{"compound": "F-terminated m-ZrO2(-111) (18.0 F nm⁻²)", "system": "reaction Zr(tfac)* + F* + Htfac(g) → Zr(tfac)2* + HF(g) (tfac = trifluoroacetylacetonate) at a top Zr atom (originally bonded to 6 F; already out on the surface, 6.4 Å from its lattice site), in a rebuilt form of the surface, 1.33 nm² cell", "method": "rev-vdW-DF2//r²SCAN+rVV10", "remark": "not checked against measurements; crowded by its periodic images; the surface has many rebuilt forms, and lower ones may exist; the surface is metastable, as it has a lower form", "reaction energy of ligand uptake [eV]": -0.41}
{"compound": "H-covered AlN(0001)", "system": "reaction InCH3(g) → InCH3* (adsorption of a growth species), H on three top atoms in four, 1.00 nm² cell", "method": "ωB97M-V//r²SCAN+rVV10", "remark": "not checked against measurements", "energy of adsorption (negative when energetically favourable) [eV]": -2.62}
{"compound": "Ge(111) slab with every first-layer Ge singly terminated by H", "system": "O atom (in ClMoO2; bonded to Mo; one of 2 alike) of the adsorbed product of the step Ge-H* + MoO2Cl2 → Ge-MoO2Cl* + HCl, coverage 0.80 per nm²", "method": "r²SCAN ΔSCF on r²SCAN+rVV10 geometries", "remark": "not checked against measurements; the product may have lower forms", "initial-state term of ΔEB(O 1s) relative to O attached to Mo in MoO2Cl2 gas [eV]": -0.84}
{"compound": "bare wurtzite ZnO(10-10)", "system": "reaction ZrCl4 → ZrCl3* + Cl* (dissociative adsorption), 1.34 nm² cell", "method": "transition-state theory on HSE06-D3(BJ)//r²SCAN+rVV10", "remark": "r2SCAN+rVV10 missed its lab check on barriers", "log10(kf/s⁻¹) at 100 °C starting from the adsorbed pre-reaction complex": 7.4, "log10(kf/s⁻¹) at 200 °C starting from the adsorbed pre-reaction complex": 8.6, "log10(kf/s⁻¹) at 300 °C starting from the adsorbed pre-reaction complex": 9.4, "log10(kf/s⁻¹) at 400 °C starting from the adsorbed pre-reaction complex": 9.9}
{"compound": "Si0.5Ge0.5(100) with OH bonded to each dimer's Si and H bonded to its Ge, alternating from side to side along the dimer row", "system": "band of the O-H stretch of OH bonded to Si (3 modes per cell) at the reacting site before the step O-H* + HfCl4 → O-HfCl3* + HCl, 1.2 nm² cell", "method": "rev-vdW-DF2", "remark": "one random arrangement of the alloy", "mean bond distance of the stretching bonds [Å]": 0.973}
{"compound": "bare Ir(111)", "system": "ordered monolayer of the thiol C12H23F3S (R-SH → RS* + ½ H2, R = 12,12,12-trifluorododecyl), 4.49 molecules per nm², 2 per cell", "method": "optB88-vdW on rev-vdW-DF2 geometries", "remark": "not checked against measurements; noisy by about 0.05 eV", "work function Φ of the uncoated substrate [eV]": 5.77}
{"compound": "reaction Rh(hfac)(CO)2* + O* → Rh(CO)2* + CF3C(O)2CHC(CF3)O* on Rh(111)", "system": "hfac: hexafluoroacetylacetonate", "method": "harmonic transition-state theory on optB88-vdW//rev-vdW-DF2", "remark": "the same calculation in rev-vdW-DF2 missed its lab check on barriers; a ligand is bound by another atom than usual; the saddle is only one stage's, and another may be higher; DFT didn't follow the whole path", "base-10 logarithm of the per-site reverse rate constant in s⁻¹ at 300 °C and unit coverages": 10.2}
{"compound": "amorphous AlOF", "system": "ligand transfer F* + CCl4 → Cl* + CFCl3, which hands Cl to a top Al atom (originally bonded to 4 F and 2 O), 1.39 nm² cell", "method": "transition-state theory on r²SCAN+rVV10", "remark": "this method missed its lab check on barriers; a higher saddle may lie on the way; one site of one small amorphous model; the starting site has a lower form", "log10(rate/s⁻¹) per free site, from the gas at 1 Torr and 150 °C": -6.0, "log10(rate/s⁻¹) per free site, from the gas at 1 Torr and 250 °C": -4.5, "log10(rate/s⁻¹) per free site, from the gas at 1 Torr and 350 °C": -3.5, "log10 of the rate coefficient in s⁻¹ for crossing the activation barrier from the adsorbed state, 150 °C": -0.9, "log10 of the rate coefficient in s⁻¹ for crossing the activation barrier from the adsorbed state, 250 °C": 1.6, "log10 of the rate coefficient in s⁻¹ for crossing the activation barrier from the adsorbed state, 350 °C": 3.3}
{"compound": "second intermediate in the aqueous cleavage of the Zr-O bond of the ZrO2 model cluster Zr(OH)3-OZr(OH)3 by HF in the presence of H3O⁺", "system": "3 further explicit waters, etchant at 1 mol/L, its parts already together, a path on which the metal first binds the new group; at this point: with the bond whole and a new group other than water on the metal", "method": "ωB97M-V/SMD//B3LYP-D4", "Wiberg bond order (WBO) of the zirconium–oxygen bond to the leaving group": 0.46, "q_IAO(central Zr) [e]": 1.78, "intrinsic atomic orbital (IAO) charge of the departing oxygen [e]": -0.81, "Wiberg bond order of the new Zr–F bond": 0.68}
{"compound": "monoclinic ZrO2", "space_group": "P21/c, monoclinic", "system": "Mg–N defect pair (Mg(Zr)–N(O)), charge +3, at a 3-fold site of O, C1 symmetry", "method": "RPBE at r²SCAN's lattice", "mean separation of the defect's nitrogen atom from 2 neighbouring oxygen atoms [Å]": 1.285}
{"compound": "α-GaN", "system": "Ca–Mg defect pair (Ca(Ga)–Mg(Ga)), in its lowest form at each charge", "method": "HSE06", "remark": "not checked against measurements", "ΔE_form at ε_vol = -1.5% (hydrostatic), q = -1, EF at VBM [meV]": 262, "ΔE_form at ε_vol = +1.5% (hydrostatic), q = -1, EF at VBM [meV]": -260, "formation enthalpy change of the defect in charge state -1 with -2% equibiaxial strain in the (001) plane, Fermi energy at the valence-band edge [meV]": 560, "formation enthalpy change of the defect in charge state -1 with +2% equibiaxial strain in the (001) plane, Fermi energy at the valence-band edge [meV]": -768, "strain-induced shift in formation energy for the lowest-energy defect orientation, uniaxial stress along [100], -1% strain, q = -1, EF = E_VBM [meV]": 58, "strain-induced shift in formation energy for the lowest-energy defect orientation, uniaxial stress along [100], +1% strain, q = -1, EF = E_VBM [meV]": -145}
{"compound": "cubic Y2O3", "space_group": "Ia-3", "system": "Al on Y's site next to N on O's site, charge +3, on the Y site with 6 O at 2.25 to 2.33 Å, atom: Al with 3 O at 1.76 to 1.78 Å and 1 N at 1.91 Å, part of the defect", "method": "HSE06 ΔSCF on r²SCAN geometries", "remark": "such values missed their lab check, which had only other elements", "Al 2p binding energy minus that of aluminum substituting for yttrium in charge state 0 [eV]": 0.35}
{"compound": "amorphous SiO2 with a free OH coverage of 1.4 per nm²", "system": "reaction Si* + NbF5(g) → [1 Nb in Si's place, with 1 F adsorbed]* + SiF4(g) at a top Si atom (originally bonded to 4 O), 1.45 nm² cell", "method": "RPBE//r²SCAN+rVV10", "remark": "not checked against measurements; a state may be metastable; another Si also takes a fifth neighbour, which the equation doesn't show; one patch of a glass that a learned potential made; the site is in a strained three-membered ring; the surface is metastable, as it has a lower form", "ΔE_rxn of the conversion [eV]": -0.56}
{"compound": "niobium at the coincidence-lattice interface of rhodium (111) with the (0001) face of β-phase Si3N4", "system": "one solute atom per 1.56 nm², matched at 25:3 surface cells, rotated by 30°, Si3N4 strained by 2% and 2%", "method": "r2SCAN", "remark": "not checked against measurements; an idealized interface, with no sites tried inside the Si3N4", "energy change on moving the solute from a substitutional site in bulk Rh to the most stable segregation site [eV]": -0.54}
{"compound": "monoclinic HfO2", "system": "Rh-on-Hf substitution, charge +2, spin 3/2, about C1 symmetry, nucleus: O with 1 Rh at 2.13 Å and 3 Hf at 2.20 to 2.45 Å, 2.13 Å from the atom with the most spin", "method": "HSE06", "remark": "a lower, rearranged state exists", "¹⁷O A_iso [MHz]": -4.78, "¹⁷O dipolar hyperfine coupling T (A∥ = a_iso + 2T) [MHz]": -2.28, "¹⁷O NQCC [MHz]": -4.44, "quadrupolar asymmetry parameter ηQ": 0.32, "∫(ρ↑ − ρ↓) dV over the atom's Voronoi cell [electrons]": 0.065, "site-projected net spin of s character (PAW sphere) [electrons]": 0.002}
{"compound": "NbB2", "space_group": "P6/mmm", "system": "Be on B's site", "method": "r2SCAN", "remark": "not checked against measurements; the ideal crystal is unstable in this method", "Be impurity formation energy, referenced to bulk Be and bulk B [eV]": -0.04}
{"compound": "YF3(010) surface", "system": "reaction YBr* + F* + SiBr4(g) → YBr2* + SiFBr3(g) at a top Y atom (originally bonded to 8 F), 1.66 nm² cell", "method": "r²SCAN+rVV10", "remark": "not checked against measurements", "reaction energy of ligand uptake [eV]": -0.49}
{"compound": "uncovered Cu(110) surface", "system": "reaction AlMe3 → AlMe2* + Me* (dissociative adsorption), 1.08 nm² cell", "method": "transition-state theory on rev-vdW-DF2//r²SCAN+rVV10", "remark": "r2SCAN+rVV10 missed its lab check on barriers", "lg(k/s⁻¹), adsorbed state → TS, at 100 °C": 11.4, "lg(k/s⁻¹), adsorbed state → TS, at 200 °C": 11.6, "lg(k/s⁻¹), adsorbed state → TS, at 300 °C": 11.8, "lg(k/s⁻¹), adsorbed state → TS, at 400 °C": 12.0}
{"compound": "an As vacancy near the interface of Al2O3 on In0.5Ga0.5As(110)", "system": "7.1 Å into the In0.5Ga0.5As from interface 1, the upper (110) face of In0.5Ga0.5As against Al2O3, at a site bonded to 2 Ga + 2 In", "method": "HSE06", "remark": "one site in one model", "M_tot (spin) for charge state -1 [μ_B]": 0.00, "closest Ga···In approach across the vacancy at charge state -1 [Å]": 2.90}
{"compound": "splitting of surface-bound CH3CH(CH3)OH into surface-bound CH3C(CH3)OH and H on the ruthenium (0001) surface already carrying 1.9 cyclopentadienyl ligands per square nanometer", "system": "1.59 nm² cell", "method": "rev-vdW-DF2", "remark": "this method missed its lab check on clean surfaces' barriers; the clean surface's cell may differ in width", "difference in gas-referenced transition-state energy between the covered and clean surfaces (covered − clean) [eV]": 0.35}
{"compound": "SiCl4 adsorbed on Si-terminated TaSi2(10-12) precovered with 11.8 Si per nm²", "system": "1.53 nm² cell", "method": "rev-vdW-DF2", "remark": "this method missed its lab check on clean surfaces", "chemisorption or physisorption energy (negative if bound) [eV]": -0.48, "shift in adsorption energy vs. the clean surface (positive if weaker) [eV]": -0.07}
{"compound": "N dangling bond (backed by three Ga) near the interface of HfO2 on GaN(0001)", "system": "1.2 Å into the GaN from interface 2, the N face, (000-1), of GaN against HfO2, total charge 0, reaction: N• + H2 → N-H + H", "method": "LC-ωPBE", "remark": "one path at one site in one model; the released atom ends up bonded, not free; not checked against measurements", "initial-state energy relative to the isolated neutral dangling bond and gas-phase H2 [eV]": 0.94, "ETS − E(DB⁰) − E(H2, gas) [eV]": 1.28}
{"compound": "OH⁻-mediated Si–O bond scission in the SiO2 model cluster SiF3-OSi(OH)3 in water", "system": "6 further explicit waters, etchant at 1 mol/L, associative path", "method": "ωB97M-V/C-PCM//B3LYP-D4", "remark": "this method missed its lab check; the change with temperature is unreliable", "log10 k (Eyring, per bond, k in s⁻¹, 80 °C, 1 M etchant)": 3.2}
{"compound": "one O2 molecule on free-standing pristine monolayer InSe", "method": "RPBE-D3(0) on r²SCAN+rVV10 geometries", "remark": "r2SCAN+rVV10 missed its lab check on the few such cases measured; bonds of the sheet break open; one such state, which may not be the lowest", "ΔE for dissociative chemisorption from the free gas [eV]": -3.07}
{"compound": "diamond cubic Si", "system": "substitutional S dopant, charge +1, spin 1/2, about Td symmetry, nucleus: Si with 4 Si at 2.35 to 2.36 Å, 3.86 Å from the atom with the most spin, mean of 12 alike", "method": "PBEsol on HSE06 geometries", "remark": "the isotropic part lacks core polarization", "isotropic hyperfine constant a(²⁹Si) [MHz]": -2.87, "A_dip(²⁹Si) (A∥ = A_iso + 2A_dip) [MHz]": -0.42}
{"compound": "V_Si(H)_2 complex in the near-interface region of HfO2 on Si(001)", "system": "3.1 Å into the Si from interface 1, the upper (001) face of Si against HfO2", "method": "HISS", "remark": "one site in one model; one charge is only metastable; the passivant doesn't stay bonded at the defect; includes a wider rearrangement of the stack; its depth differs with its charge; the same calculation in HSE06 missed its lab check", "+3/+2 trap level above the silicon valence band edge [eV]": 1.46, "+2/+1 trap level above the silicon valence band edge [eV]": -0.36}
{"compound": "gaseous Pt(C2Me2)(CO)2", "system": "name: (2-butyne)dicarbonylplatinum", "method": "r²SCAN-D4//ωB97X-D3(BJ)", "remark": "not checked against measurements", "vertical ionisation energy (VIE) [eV]": 8.21, "AIE [eV]": 8.02}
{"compound": "4H-SiC", "space_group": "P63mc, hexagonal", "system": "Ge–vacancy defect pair (Ge(Si)–v(C)), on the hexagonal site of Si and the quasi-cubic site of C, net spin 0 μB at charge +2 and 1 μB at charge +1", "method": "DD-r²SCAN", "charge-state transition level (+2/+1) referenced to the VBM [eV]": 1.73, "charge-state transition level (+2/+1) under the CBM [eV]": 1.77}
{"compound": "amorphous InGaZnO4 surface model (OH coverage = 6.9 nm⁻²)", "system": "band of the bend of OH bonded to two Zn (the higher in wavenumber of 2 such; one mode per cell) at the reacting site after the step O-H* + HfCl4 → O-HfCl3* + HCl, 1.2 nm² cell", "method": "rev-vdW-DF2", "remark": "not checked against measurements; one small patch, and a learned potential made the glass; the product may have lower forms", "absolute IR intensity A per cell (E-field perpendicular to the surface) [km/mol]": 1.0}
{"compound": "a free-standing (101) film of 6 cation layers cut from anatase (I41/amd) TiO2", "system": "2×1 cell, bare, doped with 1 Al for Ti and 1 F for O per 39 Å² cell, dopants in the outermost cation layer", "method": "one-shot HSE06 on r²SCAN+rVV10 orbitals and geometries", "remark": "not checked against measurements; the k-mesh can miss a band edge", "ionization energy of the surface near the dopants [eV]": 8.47, "IE (face away from the dopants) [eV]": 8.39}
{"compound": "the reaction Ti(CH3)Cl3* + H* → TiCl3* + CH4* on Si/Ti-terminated C54-TiSi2(131) (axes a < b < c)", "method": "harmonic transition-state theory on rev-vdW-DF2", "remark": "this method missed its lab check on barriers", "log10 of the forward rate constant in s⁻¹ at 200 °C, per site at unit coverages": 4.8, "log10 of the forward rate constant in s⁻¹ at 300 °C, per site at unit coverages": 6.3, "log10 of the forward rate constant in s⁻¹ at 400 °C, per site at unit coverages": 7.4, "base-10 logarithm of the per-site reverse rate constant in s⁻¹ at 300 °C and unit coverages": -5.1}
{"compound": "a Si dangling bond (backed by three Si) near the interface of Al2O3 on Si(001)", "system": "0.5 Å into the Si from interface 2, the lower (001) face of Si against Al2O3, total charge 0, reaction: among the atoms of Si-Cl + H2O, a step that breaks Si-Cl, Al-O and O-H and forms Si-O, Al-Cl and O-H", "method": "r²SCAN + transition-state theory with a kT/h prefactor", "remark": "one path at one site in one model; a more direct path may be much lower; the products have a lower arrangement; not checked against measurements", "log10(k_reverse [s⁻¹]) at 125 °C, incl. ZPE": -0.3, "log10(k_reverse [s⁻¹]) at 400 °C, incl. ZPE": 5.3}